Calculated properties

Q: What does transition-state theory on HSE06-D3(BJ)//r²SCAN+rVV10 with a CCSD(T) cluster correction give for the reaction O-H* + AlH3(NMe3) → O-AlH2(NMe3)* + H2 (first ligand exchange) on α-cristobalite SiO2(101) with a single-silanol surface concentration of 4.9 × 10¹⁴ cm⁻² (lateral cell size 1.63 nm²) (remark: r2SCAN+rVV10 missed its lab check on barriers; this method's largest rise lies between other states)?
A: The log10 of the barrier-crossing rate in s⁻¹ per vacant site from the gas phase at 100 °C and 1 Torr is 3.7, the log10 of the barrier-crossing rate in s⁻¹ per vacant site from the gas phase at 200 °C and 1 Torr is 2.9, the log10 of the barrier-crossing rate in s⁻¹ per vacant site from the gas phase at 300 °C and 1 Torr is 2.4, the log10 of the barrier-crossing rate in s⁻¹ per vacant site from the gas phase at 400 °C and 1 Torr is 2.1, the common logarithm of the rate coefficient in s⁻¹ for reaction from the adsorbed state at T = 100 °C is 6.0 and the common logarithm of the rate coefficient in s⁻¹ for reaction from the adsorbed state at T = 200 °C is 7.3.

Q: What does r²SCAN give for an O atom (bonded to 1 In, 1 Ga and 2 Zn; 3.06 Å from the defect) at an O vacancy with one H 2.7 Å away (charge -1; as H on metal; the missing O was bonded to 1 In and 2 Zn; the metals nearest to the vacant site are Zn at 1.2 Å, Zn at 1.8 Å, In at 2.3 Å, Ga at 2.9 Å and Ga at 2.9 Å) in amorphous InGaZnO4 (remark: not checked against measurements; a learned potential made the glass; metals trap two of the electrons, and in HSE06 such forms are almost never as stable as charge +1; without the cell's charged background, about 0.2 eV higher per unit of positive charge; with the core hole its sign may differ)?
A: The O 1s XPS binding energy shift (initial-state approximation) referenced to the mean of all O sites in the defect-free film is 0.63 eV and the O 1s binding energy shift in the initial-state approximation, relative to the same atom without the defect is 0.09 eV.

Task: estimate the result of a mean-field microkinetic model on RPBE//rev-vdW-DF2 (worse than guessing on published processes) for thermal ALD cycle [CuI]3/purge/O2/purge/NH3/purge for Cu growth on Cu(111) (doses: 10 Pa for 2 s then 100 Pa for 10 s then 100 Pa for 10 s, with 5 s purges) (remark: this model missed its lab check; growth may be false or begin too cold, as the functionals may put it too far downhill; saturation is unsure, as dense layers rebuild the surface; no growth of Cu, with solid Cu3N (which is unstable to its elements at 300 °C, and so stands for an impure film) favoured).
Answer: net growth per cycle (GPC) of Cu at 100 °C 0.00 atoms/nm² and net growth per cycle (GPC) of Cu at 200 °C 0.00 atoms/nm²

Q: What does optB88-vdW//rev-vdW-DF2 give for the splitting of surface-bound SiH2I2 into surface-bound SiH2I and I on the Co/Si-terminated (100) face of CoSi already carrying 8.5 adsorbed chlorine atoms per square nanometer (lateral cell area: 1.17 nm²) (remark: the same calculation in rev-vdW-DF2 missed its lab check on clean surfaces' barriers; the saddle has no imaginary mode on a rigid slab; the surface itself rearranges; the layer rearranges into a higher form than its reference, and a lower one may exist; the barrier may be too low, as DFT didn't follow the whole path)?
A: The saddle-point energy with respect to the gaseous reactant is 2.08 eV.

Task: estimate the rev-vdW-DF2 result for the reaction Cu(hfac)(cod)* → Cu(cyclo[CCH2CH2CHCHCH2CH2CH])(hfac)* + H* on Al-terminated θ-CuAl2(001) precovered with 3.8 CH3 per nm² (1.83 nm² cell, cod: 1,5-cyclooctadiene, hfac: hexafluoroacetylacetonate) (remark: the surface itself rearranges; the search may have missed a lower arrangement of the layer; the barrier may be too low, as DFT didn't follow the whole path).
Answer: C-H separation at the saddle point for the dissociating bond 1.60 Å, magnitude of the TS imaginary frequency with the slab atoms held fixed 766 1/cm, total net Bader charge of the adsorbed species in the TS geometry -2.97 e and ZPVE correction to the forward barrier height -0.18 eV

Q: What does CCSD(T)//ωB97X-D3(BJ) give for the gas-phase dissociative electron attachment e⁻ + Ta(NEt)F3 → TaF3⁻ + NEt (remark: not checked against measurements)?
A: The thermochemical threshold at 0 K is 5.10 eV.

Q: What does DD-r²SCAN give for Li_{C} in diamond (C) (N↑ − N↓ equivalent to 3 μB at q = 0 and 2 μB at q = -1) (remark: the spin is unsure)?
A: The mass-weighted displacement ΔQ between charge states 0 and -1 is 0.70 amu^½ Å and the largest shift in atomic position between the relaxed 0 and -1 charge states is 0.14 Å.

Task: estimate the r²SCAN+rVV10 result for a Si atom (bonded to 3 H and Si, and to O of the surface) of intact adsorbed Si2H6 on pristine monoclinic HfO2(-111) (coverage 0.76 × 10¹⁴ cm⁻²) (remark: at best metastable, as a reacted form is lower).
Answer: shortest Si–H bond length 1.49 Å, longest Si–H bond 1.65 Å, d(Si–Si) 2.40 Å, adsorbate–surface Si–O bond length 1.72 Å and vertical distance above the highest heavy atom of the adsorbate-free surface 1.1 Å

Task: estimate the ωB97X-D3(BJ) result for the activated complex of the gas-phase reaction in which Si2Cl6 silylates WOF4 to yield WO(SiCl3)F3 and SiCl3F (singlet-state reaction).
Answer: abs(ν_imag) 129 1/cm, length of the additional W-Cl bond between the two reactants 2.71 Å, Mayer bond order of the additional W–Cl bond between the two reactants 0.35 and Hirshfeld fragment charge (first reactant) 0.10 e

Q: What does DD-r²SCAN give for Ga_{Mg}–Vac_{Mg} in rock-salt MgO (minimum-energy configuration at every charge state) (remark: not checked against measurements)?
A: The lowest diagonal component of the elastic dipole tensor in its principal axes, for charge state -1 and a Fermi level at the valence band edge (positive if it swells the crystal) is -0.7 eV, the elastic dipole tensor, middle principal component, q = -1, EF at VBM, positive if the defect expands the lattice is 0.9 eV and the largest principal value of the elastic dipole tensor in charge state -1 with the Fermi level at the VBM (positive for lattice expansion) is 1.1 eV.

Q: What does LAK with a full core hole on r²SCAN geometries give for an O atom (neighbours Ga at 1.82 Å (which has 4 O), In at 2.25 Å (6 O), In at 2.31 Å (6 O), In at 2.39 Å (6 O); 2.19 Å from the defect) at an O vacancy (charge +2; the missing O was bonded to 2 In and 1 Ga; nearest metals In at 2.0 Å, In at 2.3 Å, Ga at 2.5 Å, In at 3.1 Å and In at 3.4 Å) in amorphous 2:1:1 indium-gallium-zinc oxide (smeared by 1 eV, energy axis anchored to the peak position measured for ZnO) (remark: such values missed their lab check; a learned potential made the glass; includes a lasting rearrangement of the glass)?
A: The photon energy at which the O K-edge absorption cross section first reaches 0.25 Mb is 531.86 eV, the E_centroid (O K-edge XAS, 528–548 eV) is 538.06 eV, the O K-edge XAS peak position (1st of 3 peaks) is 533.6 eV, the O K-edge XAS peak position (peak 2 of 3) is 538.4 eV and the oxygen K-edge NEXAFS peak position (3rd peak out of 3) is 541.4 eV.

Q: What does HSE06 on r²SCAN geometries give for an In atom (bonded to 5 O; to 6 O without the defect; 2.36 Å from the defect) at an O vacancy holding one H (charge +1; as H on metal; the missing O was bonded to 4 In; nearest metals In at 2.1 Å, In at 2.1 Å, In at 2.4 Å, In at 2.5 Å and In at 3.5 Å) in amorphous In2O3 (remark: such values missed their lab check, which had only other elements; a learned potential made the glass; the sign means little, as η is near 1)?
A: The ¹¹⁵In quadrupolar coupling constant C_Q is 134 MHz.

Q: What does DD-r²SCAN give for Ca_{Ga}–Ti_{Ga} in monoclinic Ga2O3 (minimum-energy configuration at every charge state) (remark: the supercell may bias an open shell's anisotropy; not checked against measurements)?
A: The gradient of formation energy against tensile biaxial strain, (001) plane, charge +1, p-type limit (EF at VBM) is -264 meV/% and the rate of change of formation energy with axial tensile strain, stress applied along [100] only, charge +1, electron chemical potential at the valence band maximum is -59 meV/%.

Task: estimate the transition-state theory on HSE06-D3(BJ)//r²SCAN+rVV10 with a CCSD(T) cluster correction result for the reaction N-SiH2(NEt2)* + NH2 → N-SiH2(NEtCHMe)* + NH3 (hydrogen abstraction by a radical; following N-H* + SiH2(NEt2)2 → N-SiH2(NEt2)* + HNEt2; the grafted Si is bonded to one NH of the surface) on β-Si3N4(0001) surface with 6.0 NH2/nm² and 6.0 NH/nm² (lateral cell size 1.50 nm²) (remark: not checked against measurements).
Answer: log10 of the barrier-crossing rate in s⁻¹ per vacant site from the gas phase at 100 °C and 1 Torr 0.6, log10 of the barrier-crossing rate in s⁻¹ per vacant site from the gas phase at 200 °C and 1 Torr 1.3, log10 of the barrier-crossing rate in s⁻¹ per vacant site from the gas phase at 300 °C and 1 Torr 1.8 and log10 of the barrier-crossing rate in s⁻¹ per vacant site from the gas phase at 400 °C and 1 Torr 2.1

Q: What does r²SCAN give for Mo_{Mg} in MgZnO2 [Pmc2_1, no. 26] (chemically ordered alloy)?
A: The net atomic charge of Mo from Bader analysis, defect charge state +4 is 2.74 e, the net atomic charge of Mo from Bader analysis, defect charge state +3 is 2.46 e and the net atomic charge of Mo from Bader analysis, defect charge state +2 is 2.16 e.

Task: estimate the RPBE on rescaled r²SCAN geometries result for a free-standing 0.63 nm diameter [001] nanowire of Pt2Si [I4/mmm] (12 atoms per repeat, as Pt8Si4) (remark: this method missed its lab check on elements' work functions).
Answer: WF 4.89 eV

Task: estimate the binary-encounter-Bethe (BEB) theory on G0W0 levels//ωB97X-D3(BJ) result for gaseous TiCl3(NEtMe) (name: trichloro(ethylmethylamido)titanium) (remark: not checked against measurements).
Answer: total electron impact ionisation cross-section at 70 eV 24.6 Å², total electron impact ionisation cross-section at 100 eV 23.9 Å², total electron impact ionisation cross-section at 200 eV 18.8 Å², total electron impact ionisation cross-section at 500 eV 10.9 Å² and total electron impact ionisation cross-section at 1000 eV 6.61 Å²

Q: What does r²SCAN+rVV10 give for the etch reaction 1/2 Y2O3(s) + 3 CF3COOH(g) → Y(CF3COO)3(g) + 1.5 H2O(g) of bulk Y2O3 [Ia-3]?
A: The overall energy of reaction per atom etched is 0.43 eV.

Task: estimate the LDA result for Si-doped wurtzite Zn0.67Mg0.33O with Si on 2.08% of cation sites and charge-compensating vacancies on 2.08% of cation sites (σ = 0, single SQS configuration, Zn30Mg16SiO48) (remark: not checked against measurements).
Answer: longitudinal sound velocity v33^D 6.72 km/s

Q: What does PBEsol ΔSCF on HSE06+D3(BJ) geometries give for a Hf atom (bonded to 6 O at 2.06 to 2.36 Å; 2.1 Å from the defect's centre; 5.4 Å into the amorphous HfO2 from the interface) at an O vacancy (charge 0; 6.2 Å into the amorphous HfO2 from the interface) in a stack of monolayer WS2 capped with amorphous HfO2 (remark: atoms' shifts narrowly missed their lab check; one small model of the interface; the frozen core made Hf's shifts 21% too large in test molecules)?
A: The ΔBE (Hf 4f, same atom, with defect minus without) is -0.52 eV, the initial-state term of ΔEB(Hf 4f) relative to the same atom in the defect-free model is -0.04 eV and the ΔEB^final(Hf 4f), screening term only, vs. the same atom without the defect is -0.48 eV.

Q: What does HSE06 give for Ga_{Si}–F_{i} in 4H-SiC [P6_3mc, no. 186] (4H polytype, charge -1, spin 1/2, on the hexagonal site of Si, about C1 symmetry, nucleus: Si with 1 F at 1.79 Å and 4 C at 1.89 to 1.94 Å, 1.89 Å from the atom with the most spin) (remark: this charge is never the stable one; the isotropic part lacks core polarization)?
A: The isotropic hyperfine constant a(²⁹Si) is 22.8 MHz and the ²⁹Si dipolar hyperfine coupling T (A∥ = a_iso + 2T) is 0.80 MHz.

Task: estimate the ωB97M-V//r²SCAN+rVV10 result for the etch reaction LiF(s) + Htfac(g) → Li(tfac)(g) + HF(g) (tfac = trifluoroacetylacetonate) of bulk LiF [Fm-3m] (remark: only r2SCAN+rVV10 has a lab check's verdict).
Answer: overall energy of reaction per atom etched 2.02 eV

Task: estimate the LAK ΔSCF on r²SCAN geometries result for an In atom (neighbours O at 2.07, 2.16, 2.21 and 2.52 Å; H at 1.76 Å; nearest metal Ga at 3.08 Å; 1.76 Å from the defect) at an O vacancy holding one H (charge +1; as H on metal; the missing O was bonded to 2 In and 1 Zn; nearest metals In at 2.1 Å, Zn at 2.5 Å, Zn at 2.6 Å, In at 2.7 Å and Zn at 3.2 Å) in amorphous 2:1:2 indium-gallium-zinc oxide (remark: not checked against measurements; a learned potential made the glass; without the cell's charged background, about 0.2 eV higher per unit of positive charge).
Answer: In 3d core-level shift (CLS) from the mean In binding energy in the pristine film 0.31 eV

Task: estimate the r²SCAN result for antipolar orthorhombic (Pbca) HfO2 doped with 12.5 cat.% Gd, charge-compensated by oxygen vacancies on 3.12% of the O sites (lattice-matched to the polar phase's (001) plane under 0% biaxial strain, own minimum-energy orientation, cation disorder from a single Hf28Gd4O62 SQS) (remark: not checked against measurements).
Answer: ΔE vs. polar Pca21 film -1.4 meV per formula unit

Q: What does TASK give for Si_Hf near the o-Hf0.5Zr0.5O2(100)/a-SiO2 interface (z = 0.1 Å into a-SiO2 (z = 0 at interface 1), bonding neighbors: 6 O) (remark: one site in one model; a metastable level in HSE06; includes a wider rearrangement of the stack; not converged with the cell's size; the same calculation in HSE06 missed its lab check)?
A: The position of the -1/-2 level above the valence-band top of orthorhombic Hf0.5Zr0.5O2 is 3.83 eV.

Task: estimate the r²SCAN result for an O atom (bonded to 1 In and 3 Zn; 3.92 Å from the defect) at interstitial H (charge +1; as a hydroxyl; nearest metals Zn at 2.5 Å, Zn at 2.5 Å, Zn at 2.5 Å, Zn at 2.6 Å and Zn at 2.8 Å) in amorphous 5:1:6 indium-gallium-zinc oxide (remark: not checked against measurements; a learned potential made the glass; includes a lasting rearrangement of the glass; without the cell's charged background, about 0.2 eV higher per unit of positive charge; with the core hole its sign may differ).
Answer: O 1s XPS binding energy shift (initial-state approximation) referenced to the mean of all O sites in the defect-free film 0.20 eV and O 1s binding energy shift in the initial-state approximation, relative to the same atom without the defect 0.08 eV

Task: estimate the rev-vdW-DF2 result for the dissociation of adsorbed N2H4 to adsorbed NH2NH and H on Mo(110) with 2.3 preadsorbed acetylacetonate ligands per nm² (1.75 nm² cell, acac: acetylacetonate) (remark: this method missed its lab check on clean surfaces' barriers; the layer has a lower arrangement that the search missed; the clean surface's cell may differ in width).
Answer: ETS(covered) − ETS(clean), both relative to the gas phase 0.36 eV

Task: estimate the HSE06 on r²SCAN geometries result for the 102 O atoms in amorphous 3:2:1 indium-gallium-zinc oxide (non-defective cell, melt-quench realization 6) (remark: such values missed their lab check; a learned potential made the glass).
Answer: absolute oxygen-17 quadrupolar coupling C_Q averaged over all oxygen atoms 4.10 MHz, mean absolute ¹⁷O quadrupolar coupling constant C_Q over the 56 sites coordinated by 3 metal atoms 5.26 MHz and mean absolute ¹⁷O quadrupolar coupling constant C_Q over the 44 sites coordinated by 4 metal atoms 2.72 MHz

Task: estimate the HSE06 result for Au_{Zn} in zinc-blende ZnS [F-43m, no. 216] (N↑ − N↓ equivalent to 1 μB at q = 0 and 0 μB at q = -1) (remark: such energies were too low in their lab check).
Answer: photon energy of vertical emission on electron capture at charge 0, if radiative 2.06 eV, E_opt (vertical), electron photoionization to the conduction band from charge -1 2.66 eV, vertical emission energy for radiative hole capture at charge state -1 0.71 eV and optical ionization energy (vertical) for hole detrapping from charge 0 1.32 eV

Q: What does rev-vdW-DF2 give for CH3CH2I* → C2H5* + I* on Cp-precovered Ru(0001) (1.9 Cp/nm²) (lateral cell area: 1.59 nm²) (remark: this method missed its lab check on clean surfaces' barriers; any barrier to entering the layer is left out; further bonds break past the saddle)?
A: The saddle-point energy with respect to the gaseous reactant is -1.15 eV.

Q: What does r²SCAN give for carbon interstitial close to the amorphous Al2O3/amorphous InGaZn4O7 interface (1.3 Å into the amorphous Al2O3 from interface 2, bonded to 2 O + 1 Zn at charge +2, bonded to 1 Al + 1 In + 2 O at charge 0) (remark: one site in one model; one charge is only metastable; includes a wider rearrangement of the stack; not converged with the cell's size; its depth differs with its charge; the same calculation in HSE06 missed its lab check)?
A: The (+2/+1) charge transition level above the VBM of amorphous InGaZn4O7 is 2.35 eV and the (+2/0) charge transition level above the VBM of amorphous InGaZn4O7 is 2.01 eV.

Task: estimate the CCSD(T)//ωB97X-D3(BJ) result for the gas-phase dissociative electron attachment e⁻ + InF3(OMe2) → InF3⁻ + Me2O (remark: not checked against measurements).
Answer: thermochemical threshold at 0 K -1.20 eV